We ran r²SCAN on molybdenum substituting for silicon (Mo$_\text{Si}$) in Ni$_2$Si (dinickel silicide) (#62) and found that its q$_{Bader}$(Mo) is 0.76 e, its Mo magnetic moment is 0 Bohr magnetons, its relaxation volume is 5.9 Å³, its shortest Mo-Ni interatomic distance is 2.40 Å and its shortest Mo-Si interatomic distance is 2.93 Å.

We ran r2SCAN on r2SCAN+rVV10 geometries on a surface Mo atom (bonded to 10 Mo, and to F of the adsorbate; level with the adsorbate-free surface's top heavy atom; one of 5 alike) beside reacted SF4 (split into S (on Mo) and 4 × F (on Mo)) on Mo(110) (clean surface) (adsorbate coverage of 0.89 per nm²) (remark: other products may be lower) and found that its ground-state Bader charge of Mo is 0.23 e, its Bader charge on Mo in the core-hole state, including the charge of the hole is -0.20 e and its difference between the highest and lowest initial-state Mo 3d5/2 shifts of like atoms is 0.16 eV.

When a Mo atom (in MoO2; bonded to 2 O, and to 3 O of the surface) of the adsorbed product of the step O-H* + O-MoO2Cl* → (O)2MoO2* + HCl (earlier: MoO2Cl2 binds at O-H and loses Cl as HCl) on hydroxylated monoclinic HfO2(001), with 7.6 bridging OH per nm² (coverage 0.95 per nm²) is calculated with r2SCAN on r2SCAN+rVV10 geometries (remark: the product may have lower forms), the ground-state Bader charge of Mo is 2.69 e.

When molybdenum at an interstitial site (Mo$_\text{i}$) in TiSi$_2$ (titanium disilicide) (#63) is calculated with r²SCAN, the q$_{Bader}$(Mo) is -1.02 e, the Mo magnetic moment is 0 Bohr magnetons, the relaxation volume is 32.7 Å³, the shortest Mo-Si interatomic distance is 2.27 Å and the shortest Mo-Ti interatomic distance is 2.68 Å.

When cleavage along a (100) plane doped with Mo at Ti sites in TiN (titanium(III) nitride) (#225) (Mo sheet, 2.79 per nm² or 1 per 4 primitive cells of the plane, charge-balanced cell, cut between atomic planes 2.12 Å apart, Ti and N outermost on either side, post-cleavage relaxed surface with Mo) is calculated with r²SCAN, the q$_{Bader}$(Mo) is 1.44 e, the shortest Mo-N interatomic distance is 2.016 Å and the Mo height above the topmost host atom is -0.27 Å.

When a Mo atom (in ClMoO2; bonded to 2 O and Cl, and to 2 O of the surface) of reacted MoO2Cl2 (split into ClMoO2 (on O and Zn) and Cl (on Zn)) on bare wurtzite ZnO(10-10) (coverage 0.75 per nm²) is calculated with r2SCAN on r2SCAN+rVV10 geometries (remark: other products may be lower; less sure, as electrons probably drifted into a level that the hole pulls down), the Bader charge on Mo in the core-hole state, including the charge of the hole is 2.33 e and the increase in the adsorbate's Bader electron population with the core hole (an overestimate of the charge transfer) is 0.71.

When a Mo atom (bonded to 8 C, and to 4 Ru of the surface) of intact adsorbed Mo(C6H6)2 on Ru(0001) (clean surface) (adsorbate coverage of 0.99 per nm²) is calculated with r2SCAN on r2SCAN+rVV10 geometries (remark: partly dissociated, with a bond stretched by over 18%; at best metastable, as a reacted form is lower), the ground-state Bader charge of Mo is 1.05 e, the Bader charge on Mo in the core-hole state, including the charge of the hole is 0.64 e and the increase in the adsorbate's Bader electron population with the core hole (an overestimate of the charge transfer) is 1.18.

We ran r2SCAN on r2SCAN+rVV10 geometries on a Mo atom (in C4MoO4; bonded to 4 C, and to 2 Ti of the surface) of reacted Mo(CO)6 (split into C4MoO4 (on Ti), C (on Ti), O (on Ti) and CO (on Ti)) on bare Ti(0001) (coverage 0.84 per nm²) (remark: other products may be lower) and found that its ground-state Bader charge of Mo is 1.03 e, its Bader charge on Mo in the core-hole state, including the charge of the hole is 0.66 e and its increase in the adsorbate's Bader electron population with the core hole (an overestimate of the charge transfer) is 1.01.